Computed values

At the HSE06 level, the B_Al–Y_Al center in wurtzite AlN (charge +1, spin 1/2, about Cs symmetry, nucleus: Al with 4 N at 1.85 to 1.91 Å, 1.91 Å from the atom with the most spin, mean of 2 alike) (remark: the isotropic part lacks core polarization) shows an aluminum-27 A-tensor principal value closest to zero of -22.8 MHz, an intermediate-magnitude principal value of the ²⁷Al hyperfine tensor of -26.8 MHz and a largest-magnitude principal component of A(²⁷Al) of -27.6 MHz. At the HSE06 level, the Al_B–V_N center in h-BN [P63/mmc] (at the measured lattice, charge 0, spin 1/2, about C2 symmetry, nucleus: Al with 2 N at 1.79 Å, part of the defect, 2.19 Å from the atom with the most spin) (remark: the isotropic part lacks core polarization) shows an aluminum-27 A-tensor principal value closest to zero of -70.4 MHz, an intermediate-magnitude principal value of the ²⁷Al hyperfine tensor of -124 MHz and a largest-magnitude principal component of A(²⁷Al) of -128 MHz. According to HSE06, the Al_Zr–Si_Hf center in ZrHfO4 [Pc] (polar orthorhombic phase, Hf and Zr in alternate (001) planes, charge 0, spin 1/2, about C1 symmetry, nucleus: Al with 6 O at 1.91 to 2.12 Å, part of the defect, 4.34 Å from the atom with the most spin) (remark: a lower, rearranged state exists; the isotropic part lacks core polarization) has an aluminum-27 A-tensor principal value closest to zero of 0.24 MHz, an intermediate-magnitude principal value of the ²⁷Al hyperfine tensor of -0.41 MHz and a largest-magnitude principal component of A(²⁷Al) of -0.42 MHz. At the HSE06 level, the La_Al–Zn_Al center in corundum (Al2O3) (charge 0, spin 1/2, about C1 symmetry, nucleus: Al with 6 O at 1.85 to 1.96 Å, 1.9 Å from the atom with the most spin) (remark: the isotropic part lacks core polarization) shows an aluminum-27 A-tensor principal value closest to zero of -8.04 MHz, an intermediate-magnitude principal value of the ²⁷Al hyperfine tensor of -14.0 MHz and a largest-magnitude principal component of A(²⁷Al) of -14.0 MHz. At the HSE06 level, the Al_Ge–Al_Ge center in α-quartz GeO2 [P3121] (charge -1, spin 1/2, about C1 symmetry, nucleus: Al with 4 O at 1.72 to 1.83 Å, part of the defect, 1.83 Å from the atom with the most spin, mean of 2 alike) (remark: the isotropic part lacks core polarization) shows an aluminum-27 A-tensor principal value closest to zero of -22.4 MHz, an intermediate-magnitude principal value of the ²⁷Al hyperfine tensor of -26.0 MHz and a largest-magnitude principal component of A(²⁷Al) of -26.3 MHz.